Computed values

When monoclinic Ca₅ZnO₆ (C2/m, monoclinic) is calculated with NEVPT2, the energy of Ni²⁺'s ³T2 band is 0.80 eV, the energy of Ni²⁺'s ³T1(F) band is 1.38 eV and the energy of Ni²⁺'s ³T1(P) band is 3.03 eV. We ran GGA-PBEsol on tetragonal Rh₄Ir₅Au (P4mm, tetragonal) and found that its energy of formation is 0.01 eV per atom. We ran a calculation of effective masses (r2SCAN on HSE06+D3's structure, without spin-orbit coupling) on rhombohedral PbMg(BO₃)₂ (R-3, rhombohedral) and found that its mean hole mass is 3.40 mₑ, its density-of-states mass of the electrons is 1.09 mₑ, its electron mass in the lightest direction is 0.70 mₑ, its electron mass in the heaviest direction is 3.22 mₑ, its electrons' distance to the next band at their edge is 4.59 eV and its density-of-states mass of the holes is 18.23 mₑ. When rhombohedral Tb₂AlC₂H (R-3m, rhombohedral) is calculated with r2SCAN meta-GGA, the mean surface energy of the equilibrium shape is 0.81 J/m², the share of the equilibrium shape on its main form of face is 53 %, the flatness of the equilibrium shape is 2.23, the elongation of the equilibrium shape is 1, the sphericity of the equilibrium shape is 0.76 and the formation energy of a 5 nm particle is -0.431 eV per atom. We ran r2SCAN meta-GGA on trigonal Ni₅Bi₂As₄ (P-3m1, trigonal) and found that its volume is 17.1 Å³ per atom. When Ge with 50% Si, doped with 10^19.4 cm⁻³ Ga, grown at 750 °C is calculated with r2SCAN (remark: an upper limit), the log10 of the compensating charge per cm³ is 12. We ran r2SCAN meta-GGA on hexagonal TmCuSi (P-6m2, hexagonal) (spin-restricted) and found that its energy of formation is -0.69 eV per atom. When CuAuSc2O4 (R-3m) is calculated with HSE06 hybrid DFT, the computed least direct gap is 3.10 eV, the density is 6.47 g/cm³ and the energy above competing phases is 85 meV/atom.